r²SCAN predicts that O7 P2 Se1 (space group Pa-3, cubic) has a K/G of 3.10, a P-wave velocity V_P of 5.83 km/s, a shear wave velocity of 2.77 km/s, an average sound velocity of 3.12 km/s, a Debye temperature θ_D of 389 K and a minimum lattice thermal conductivity κ_min of 1.1 W/m·K. r2SCAN+U predicts that Rb2Fe(SO4)2·6H2O Tutton salt has a K/G of 2.74, a P-wave velocity V_P of 3.92 km/s, a shear wave velocity of 1.94 km/s, an average sound velocity of 2.18 km/s, a Debye temperature θ_D of 291 K and a minimum lattice thermal conductivity κ_min of 0.87 W/m·K. r²SCAN predicts that Mg2 Pt1 Zn3 (space group R-3m, rhombohedral) (remark: metallic, and in good metals electrons carry most of the heat) has a K/G of 1.68, a P-wave velocity V_P of 4.94 km/s, a shear wave velocity of 2.84 km/s, an average sound velocity of 3.16 km/s, a Debye temperature θ_D of 374 K and a minimum lattice thermal conductivity κ_min of 0.93 W/m·K. r²SCAN predicts that Al2 Ba1 O8 Si2 (space group P21/c, monoclinic) has a K/G of 1.90, a P-wave velocity V_P of 6.12 km/s, a shear wave velocity of 3.40 km/s, an average sound velocity of 3.79 km/s, a Debye temperature θ_D of 464 K and a minimum lattice thermal conductivity κ_min of 1.2 W/m·K. r2SCAN+rVV10 gives monoclinic K2TeBr6 (space group P21/c, monoclinic) a K/G of 2.63, a P-wave velocity V_P of 2.42 km/s, a shear wave velocity of 1.22 km/s, an average sound velocity of 1.37 km/s, a Debye temperature θ_D of 127 K and a minimum lattice thermal conductivity κ_min of 0.26 W/m·K. r²SCAN gives CaYZnIn (space group P4mm) (remark: metallic, and in good metals electrons carry most of the heat) a K/G of 1.57, a P-wave velocity V_P of 4.21 km/s, a shear wave velocity of 2.47 km/s, an average sound velocity of 2.74 km/s, a Debye temperature θ_D of 277 K and a minimum lattice thermal conductivity κ_min of 0.59 W/m·K. r2SCAN+rVV10 predicts that La4N2S3 (space group C2/m) has a K/G of 1.94, a P-wave velocity V_P of 4.51 km/s, a shear wave velocity of 2.49 km/s, an average sound velocity of 2.78 km/s, a Debye temperature θ_D of 283 K and a minimum lattice thermal conductivity κ_min of 0.62 W/m·K. r²SCAN predicts that Cu1 In3 Sc2 (space group Pmm2, orthorhombic) (remark: metallic, and in good metals electrons carry most of the heat) has a K/G of 1.92, a P-wave velocity V_P of 4.47 km/s, a shear wave velocity of 2.48 km/s, an average sound velocity of 2.76 km/s, a Debye temperature θ_D of 298 K and a minimum lattice thermal conductivity κ_min of 0.69 W/m·K. r²SCAN predicts that HfZrNi2Pd2In2 (space group P-4m2) (remark: metallic, and in good metals electrons carry most of the heat) has a K/G of 3.45, a P-wave velocity V_P of 4.55 km/s, a shear wave velocity of 2.08 km/s, an average sound velocity of 2.35 km/s, a Debye temperature θ_D of 274 K and a minimum lattice thermal conductivity κ_min of 0.75 W/m·K. r²SCAN predicts that Al1 Ca3 Ga1 Si2 (space group Imm2, orthorhombic) (remark: metallic, and in good metals electrons carry most of the heat) has a K/G of 1.34, a P-wave velocity V_P of 6.33 km/s, a shear wave velocity of 3.87 km/s, an average sound velocity of 4.27 km/s, a Debye temperature θ_D of 441 K and a minimum lattice thermal conductivity κ_min of 0.94 W/m·K. r²SCAN predicts that Cu1 Ga1 V1 (space group I4mm, tetragonal) (remark: metallic, and in good metals electrons carry most of the heat) has a K/G of 1.97, a P-wave velocity V_P of 5.41 km/s, a shear wave velocity of 2.98 km/s, an average sound velocity of 3.32 km/s, a Debye temperature θ_D of 417 K and a minimum lattice thermal conductivity κ_min of 1.1 W/m·K. r2SCAN+rVV10 predicts that Ag1 Al1 Cl4 (space group I-4, tetragonal) has a K/G of 4.14, a P-wave velocity V_P of 2.47 km/s, a shear wave velocity of 1.05 km/s, an average sound velocity of 1.19 km/s, a Debye temperature θ_D of 119 K and a minimum lattice thermal conductivity κ_min of 0.29 W/m·K. r²SCAN gives Y2GaSbO7 (space group Imma) a K/G of 1.84, a P-wave velocity V_P of 7.40 km/s, a shear wave velocity of 4.16 km/s, an average sound velocity of 4.62 km/s, a Debye temperature θ_D of 601 K and a minimum lattice thermal conductivity κ_min of 1.7 W/m·K. r²SCAN predicts that Ru4 Ta1 Y3 (space group P4/mmm, tetragonal) (remark: metallic, and in good metals electrons carry most of the heat) has a K/G of 2.24, a P-wave velocity V_P of 4.97 km/s, a shear wave velocity of 2.63 km/s, an average sound velocity of 2.94 km/s, a Debye temperature θ_D of 331 K and a minimum lattice thermal conductivity κ_min of 0.81 W/m·K. r²SCAN gives HfTi2NiRh2Al3 (space group Amm2) (remark: metallic, and in good metals electrons carry most of the heat) a K/G of 2.07, a P-wave velocity V_P of 6.03 km/s, a shear wave velocity of 3.26 km/s, an average sound velocity of 3.64 km/s, a Debye temperature θ_D of 438 K and a minimum lattice thermal conductivity κ_min of 1.1 W/m·K. r²SCAN predicts that Cs1 F1 O7 P2 Si1 (space group P21, monoclinic) has a K/G of 1.71, a P-wave velocity V_P of 4.66 km/s, a shear wave velocity of 2.67 km/s, an average sound velocity of 2.97 km/s, a Debye temperature θ_D of 362 K and a minimum lattice thermal conductivity κ_min of 0.93 W/m·K. r²SCAN predicts that Mg1 Y5 Zn4 (space group P4/mmm, tetragonal) (remark: metallic, and in good metals electrons carry most of the heat) has a K/G of 1.78, a P-wave velocity V_P of 4.47 km/s, a shear wave velocity of 2.53 km/s, an average sound velocity of 2.82 km/s, a Debye temperature θ_D of 292 K and a minimum lattice thermal conductivity κ_min of 0.64 W/m·K. r²SCAN gives Al5 Au7 (space group C2/m, monoclinic) (remark: metallic, and in good metals electrons carry most of the heat) a K/G of 4.18, a P-wave velocity V_P of 3.25 km/s, a shear wave velocity of 1.39 km/s, an average sound velocity of 1.57 km/s, a Debye temperature θ_D of 182 K and a minimum lattice thermal conductivity κ_min of 0.51 W/m·K. r²SCAN gives Ni1 Y3 Zn3 (space group Imm2, orthorhombic) (remark: metallic, and in good metals electrons carry most of the heat) a K/G of 3.15, a P-wave velocity V_P of 4.13 km/s, a shear wave velocity of 1.95 km/s, an average sound velocity of 2.19 km/s, a Debye temperature θ_D of 235 K and a minimum lattice thermal conductivity κ_min of 0.58 W/m·K. r²SCAN predicts that Ti4Rh2In5 (space group P2/m) (remark: metallic, and in good metals electrons carry most of the heat) has a K/G of 1.93, a P-wave velocity V_P of 4.82 km/s, a shear wave velocity of 2.67 km/s, an average sound velocity of 2.97 km/s, a Debye temperature θ_D of 333 K and a minimum lattice thermal conductivity κ_min of 0.80 W/m·K. r²SCAN predicts that Ba2 Ir1 Pt1 Sn4 (space group Amm2, orthorhombic) (remark: metallic, and in good metals electrons carry most of the heat) has a K/G of 2.40, a P-wave velocity V_P of 3.33 km/s, a shear wave velocity of 1.72 km/s, an average sound velocity of 1.93 km/s, a Debye temperature θ_D of 191 K and a minimum lattice thermal conductivity κ_min of 0.42 W/m·K. r²SCAN predicts that Ir1 Ni12 Zn3 (space group P4/mmm, tetragonal) (remark: metallic, and in good metals electrons carry most of the heat) has a K/G of 2.30, a P-wave velocity V_P of 5.65 km/s, a shear wave velocity of 2.96 km/s, an average sound velocity of 3.31 km/s, a Debye temperature θ_D of 442 K and a minimum lattice thermal conductivity κ_min of 1.3 W/m·K. r²SCAN predicts that Mo5 Ti4 V2 (space group P-1, triclinic) (remark: metallic, and in good metals electrons carry most of the heat) has a K/G of 3.17, a P-wave velocity V_P of 5.74 km/s, a shear wave velocity of 2.70 km/s, an average sound velocity of 3.04 km/s, a Debye temperature θ_D of 363 K and a minimum lattice thermal conductivity κ_min of 1.0 W/m·K. r²SCAN gives Ba1 Mg3 Si2 (space group C2/m, monoclinic) (remark: metallic, and in good metals electrons carry most of the heat) a K/G of 1.36, a P-wave velocity V_P of 5.52 km/s, a shear wave velocity of 3.37 km/s, an average sound velocity of 3.72 km/s, a Debye temperature θ_D of 383 K and a minimum lattice thermal conductivity κ_min of 0.82 W/m·K. r²SCAN gives Ba4Bi3MgO12 (space group Im-3m) (remark: metallic, and in good metals electrons carry most of the heat) a K/G of 1.58, a P-wave velocity V_P of 5.38 km/s, a shear wave velocity of 3.15 km/s, an average sound velocity of 3.50 km/s, a Debye temperature θ_D of 419 K and a minimum lattice thermal conductivity κ_min of 1.1 W/m·K. r2SCAN+U gives mullite-type LaMn2O5 a K/G of 2.15, a P-wave velocity V_P of 6.76 km/s, a shear wave velocity of 3.62 km/s, an average sound velocity of 4.05 km/s, a Debye temperature θ_D of 526 K and a minimum lattice thermal conductivity κ_min of 1.5 W/m·K. r2SCAN+rVV10 gives Te8 Zr5 (space group C2/m, monoclinic) (remark: metallic, and in good metals electrons carry most of the heat) a K/G of 1.60, a P-wave velocity V_P of 3.82 km/s, a shear wave velocity of 2.23 km/s, an average sound velocity of 2.47 km/s, a Debye temperature θ_D of 239 K and a minimum lattice thermal conductivity κ_min of 0.49 W/m·K. r²SCAN predicts that Nb2 Ru1 V3 (space group R-3m, rhombohedral) (remark: metallic, and in good metals electrons carry most of the heat) has a K/G of 2.74, a P-wave velocity V_P of 6.39 km/s, a shear wave velocity of 3.17 km/s, an average sound velocity of 3.55 km/s, a Debye temperature θ_D of 427 K and a minimum lattice thermal conductivity κ_min of 1.2 W/m·K. r²SCAN gives Ag2 Ga1 Mg3 (space group P4/mmm, tetragonal) (remark: metallic, and in good metals electrons carry most of the heat) a K/G of 2.62, a P-wave velocity V_P of 4.23 km/s, a shear wave velocity of 2.13 km/s, an average sound velocity of 2.39 km/s, a Debye temperature θ_D of 270 K and a minimum lattice thermal conductivity κ_min of 0.68 W/m·K. r²SCAN gives Al1 Sn3 Zr2 (space group Amm2, orthorhombic) (remark: metallic, and in good metals electrons carry most of the heat) a K/G of 1.48, a P-wave velocity V_P of 5.04 km/s, a shear wave velocity of 3.01 km/s, an average sound velocity of 3.33 km/s, a Debye temperature θ_D of 355 K and a minimum lattice thermal conductivity κ_min of 0.79 W/m·K. r²SCAN gives Mn1 Ru5 Ti4 (space group P4/mmm, tetragonal) (remark: metallic, and in good metals electrons carry most of the heat) a K/G of 1.95, a P-wave velocity V_P of 6.46 km/s, a shear wave velocity of 3.56 km/s, an average sound velocity of 3.97 km/s, a Debye temperature θ_D of 487 K and a minimum lattice thermal conductivity κ_min of 1.3 W/m·K. r²SCAN predicts that Gd3 O12 Y5 (space group P1, triclinic) has a K/G of 2.32, a P-wave velocity V_P of 6.17 km/s, a shear wave velocity of 3.23 km/s, an average sound velocity of 3.61 km/s, a Debye temperature θ_D of 434 K and a minimum lattice thermal conductivity κ_min of 1.1 W/m·K.